Calculated properties

formula & case & method & length of the newly formed Si-Cl bond in the product [Å] & length of the newly formed Si-H bond in the product [Å] \\
\hline
Si(100)-(2×1) surface with every surface dimer terminated by one H per atom & etch step (*Si)2(*SiH)SiH + HCl(g) → (*Si)(*SiH)SiHCl + *SiH (HCl breaking the Si-Si back bond), in-plane supercell area: 1.18 nm2 & r2SCAN+rVV10 & 2.08 & 1.48 \\